Simulation summary

With DFT-r2SCAN, we obtain for BeZn2O3 (Imm2) a ΔHf of -2.02 eV/atom. Experiment gives K2SnSe3 (P-1) a density of 3.53 g/cm³ (triclinic, single crystal, calculated from X-ray cell). With DFT-r2SCAN, we obtain for K2SnSe3 (P-1) a mass per unit volume of 3.54 g/cm^3, a formation energy with respect to competing phases of -5 meV/atom and an E_coh of 3.14 eV/atom. With DFT-HSE06, we obtain for CdAg2SiSe3S (P1) a computed E_gap of 1.89 eV. Calculations on InGaSe3 (P61) with DFT-r2SCAN yield a computed E_gap of 1.88 eV. With Boltzmann equation in r2SCAN, we obtain for In5Y3O12 (Ia-3d) a Wigner coherence term as a fraction of the total lattice thermal conductivity at 300 K (r2SCAN, Boltzmann transport) of 38.65 %, an anisotropy factor κ_lat(max)/κ_lat(min) at T = 300 K from the BTE with the r2SCAN meta-GGA of 1.00, a smallest eigenvalue of the κL tensor at 300 K (r2SCAN-BTE) of 2.03 W/m·K, a mean relative phonon linewidth at 300 K (r2SCAN) of 4.9 % and a r²SCAN-calculated mean κph at 300 K of 2.03 W/m·K. With DFT-HSE06, we obtain for Na2SeO4 (Fddd) a computed E_gap of 5.70 eV. Calculations on Ba5Nb2O11 (C2/c) with r2SCAN+rVV10 yield a bulk modulus B0 of 88 GPa. Calculations on CeOBr2 (P6_3/mmc) with phonons at Γ and the response to a field (r2SCAN+rVV10) yield a relative permittivity εr (static, AMSET input) of 23.0 and an effective POP energy of 35 meV. Calculations on MoAl6O12 (R-3) with DFT-r2SCAN yield a bulk modulus B0 of 239 GPa. With r2SCAN, from the optical spectrum, we obtain for Zr3O (R-3c) a ħω_p (Drude) of 2.13 eV. With DFT-r2SCAN, we obtain for Ti2SiC MAX phase a hyperbolic bandwidth of 0.00 eV, a C* (CIE L*C*h) of 0.0, a L* value of 74, a redness (a*) of 0.00, a b* of 0.0 and a smallest eigenvalue of the plasma frequency tensor of 4.34 eV. Calculations on In2SrO4 (Pnma) with G0W0@r2SCAN (with r2SCAN's spin-orbit coupling added) yield a computed minimum direct band gap (G0W0+SOC) of 3.98 eV and a computed G₀W₀+SOC gap difference Eg(direct) − Eg(fundamental) of 0.05 eV.